First-principles data

a trivalent silicon defect (neighbors: 2 Ge + 1 Si) near the interface of Si-lattice-matched strained Si0.75Ge0.25(001) with a HfO2-on-SiO2 dielectric (0.6 Å into the Si0.75Ge0.25 from interface 4, the lower (001) face of Si0.75Ge0.25 against SiO2, total charge 0, reaction: Si• + HCl → Si-Cl + H) was studied in HSE06 hybrid DFT (remark: one path at one site in one model; a route with other bond changes is lower; the released atom ends up bonded, not free; not checked against measurements), where its transition-state energy relative to the isolated neutral dangling bond and gas-phase HCl equals 1.87 eV.
Within HSE06 hybrid DFT, a Si dangling bond (backed by three N) near the interface of Si3N4 on the polar faces of Al0.25Ga0.75N (1.0 Å into the amorphous Si3N4 from interface 2, the N face, (000-1), of Al0.25Ga0.75N against Si3N4, total charge 0, reaction: among the atoms of Si• + HCl, a step that breaks N-Si and Si-H and forms N-H and Si-Cl) (remark: one path at one site in one model; a more direct path may be much lower; the dangling bond's spin starts on another atom; not checked against measurements) is found to have a transition-state energy relative to the isolated neutral dangling bond and gas-phase HCl of 1.37 eV.